{"formula": "monoclinic HfO2", "sg": "P21/c", "case": "P on O's site, on the O site with 3 Hf neighbours at a mean 2.08 Å, net spin 0 μB at charge +7 and 1 μB at charge +6", "xc": "HISS", "remark": "it has rearranged away from the named sites; one charge is never the lowest (negative U); an unsure charge correction; other motions may carry the capture; such barriers missed their lab check, and real ones can be far lower", "Marcus capture barrier (electron capture at charge +7) [eV]": 0.12}
{"formula": "silicon (Si)", "case": "As in an interstitial position (As_i), total magnetization (μB): 1 for q = 0, 0 for q = -1", "xc": "HISS", "remark": "other motions may carry the capture; one vibration describes it poorly; such barriers missed their lab check, and real ones can be far lower", "Marcus capture barrier (electron capture at charge 0) [eV]": 0.11, "Marcus capture barrier (hole capture at charge -1) [eV]": 1.36}